Simulation summary

According to DFT-r2SCAN, As on N's site next to Mg on Ga's site in wurtzite GaN (space group P63mc) (in its lowest form at each charge) (remark: the pair may not be bound; not checked against measurements) has an ε(0/-1) − Ev of 0.86 eV, a linear pressure coefficient of ε(0/-1) − E_VBM of 3 meV/GPa and a linear pressure coefficient of E_CBM − ε(0/-1) of 32 meV/GPa.

According to DD-PBE0 on HSE06 geometries, a defect pair of an Al dopant on a Ge site and a Si dopant on a Ge site in rutile GeO₂ (space group P4₂/mnm, No. 136) (charge 0, spin 1/2, about Cs symmetry, nucleus: Ge with 6 O at 1.83 to 2.02 Å, 2.02 Å from the atom with the most spin) (remark: the isotropic part lacks core polarization) has an isotropic ⁷³Ge hyperfine constant of 5.89 MHz and a uniaxial part (A∥ − A_iso)/2 of the Ge-73 hyperfine tensor of 0.27 MHz.

At the RPBE ΔSCF on r2SCAN+rVV10 geometries level, a surface Pt atom (bonded to 9 Pt, and to B of the adsorbate; 0.1 Å above the adsorbate-free surface's top heavy atom; one of 2 alike) beside the adsorbed product of the step BCl3 → BCl2* + Cl* on bare Pt(111) (coverage 0.94 per nm²) (remark: its lab check passed, but had no case like this; the program warned about the relaxation's electronic state; the product may have lower forms) shows a Pt 4f7/2 binding energy (referenced to the Fermi level, calibrated to one measured line) of 71.21 eV and a ΔEB(Pt 4f7/2) relative to the substrate line of 0.15 eV.

At the RPBE on r2SCAN geometries level, an additional antimony atom in the amorphous MoN matrix (relaxed from the largest voids, mean over sites) (remark: not checked against measurements; a learned potential made the glass; an estimate, as the glass settled further at some sites) shows an incorporation energy with respect to bulk Sb of 2.17 eV.